First-principles data

ordered Na0.375Li0.625Cl in R-3m, rhombohedral was studied in r²SCAN + spin-orbit coupling, where its spin splitting ΔEVB equals 0.00 meV, its valence-band spin-splitting coefficient α equals 0.00 eV Å, its conduction-band spin splitting equals 0.00 meV and its conduction-band spin-splitting coefficient α equals 0.00 eV Å. C6H5AsN2S2 in P-1, triclinic was studied in r²SCAN + spin-orbit coupling, where its spin splitting ΔEVB equals 0.00 meV, its valence-band spin-splitting coefficient α equals 0.00 eV Å, its conduction-band spin splitting equals 0.00 meV and its conduction-band spin-splitting coefficient α equals 0.00 eV Å. CuLaS3Sr in Pnma, orthorhombic was studied in r²SCAN + spin-orbit coupling, where its spin splitting ΔEVB equals 0.00 meV, its valence-band spin-splitting coefficient α equals 0.00 eV Å, its conduction-band spin splitting equals 0.00 meV and its conduction-band spin-splitting coefficient α equals 0.00 eV Å. C6H4BF3N2Se in P-1 was studied in r²SCAN + spin-orbit coupling, where its spin splitting ΔEVB equals 0.00 meV, its valence-band spin-splitting coefficient α equals 0.00 eV Å, its conduction-band spin splitting equals 0.00 meV and its conduction-band spin-splitting coefficient α equals 0.00 eV Å. Within r²SCAN + spin-orbit coupling, ordered Hg0.5Zn0.5Se in P-4m2, tetragonal is found to have a spin splitting ΔEVB of 0.00 meV, a conduction-band spin splitting of 0.00 meV and a conduction-band spin-splitting coefficient α of 0.14 eV Å. CdZn4O5 in I-4m2 was studied in r²SCAN + spin-orbit coupling, where its spin splitting ΔEVB equals 0.00 meV and its conduction-band spin splitting equals 0.00 meV. Within r²SCAN + spin-orbit coupling, H3RbSn in Pnma, orthorhombic is found to have a spin splitting ΔEVB of 0.00 meV, a valence-band spin-splitting coefficient α of 0.00 eV Å, a conduction-band spin splitting of 0.00 meV and a conduction-band spin-splitting coefficient α of 0.00 eV Å. Within r²SCAN + spin-orbit coupling, Br2Cs2I4Pt in I4/mmm, tetragonal is found to have a spin splitting ΔEVB of 0.00 meV, a valence-band spin-splitting coefficient α of 0.00 eV Å, a conduction-band spin splitting of 0.00 meV and a conduction-band spin-splitting coefficient α of 0.00 eV Å. Within r²SCAN + spin-orbit coupling, LaHf2F11 in Ibam is found to have a spin splitting ΔEVB of 0.00 meV, a valence-band spin-splitting coefficient α of 0.00 eV Å, a conduction-band spin splitting of 0.00 meV and a conduction-band spin-splitting coefficient α of 0.00 eV Å. Within r²SCAN + spin-orbit coupling, C10H8Br2N2Zn in P-1, triclinic is found to have a spin splitting ΔEVB of 0.00 meV, a valence-band spin-splitting coefficient α of 0.00 eV Å, a conduction-band spin splitting of 0.00 meV and a conduction-band spin-splitting coefficient α of 0.00 eV Å. Within r²SCAN + spin-orbit coupling, C18H15Cl2NO3 in P-1, triclinic is found to have a spin splitting ΔEVB of 0.00 meV, a valence-band spin-splitting coefficient α of 0.00 eV Å, a conduction-band spin splitting of 0.00 meV and a conduction-band spin-splitting coefficient α of 0.00 eV Å. Ag4AuBr5 in R3m, rhombohedral was studied in r²SCAN + spin-orbit coupling, where its spin splitting ΔEVB equals 38 meV, its valence-band spin-splitting coefficient α equals 1.5 eV Å, its conduction-band spin splitting equals 32 meV and its conduction-band spin-splitting coefficient α equals 1.5 eV Å.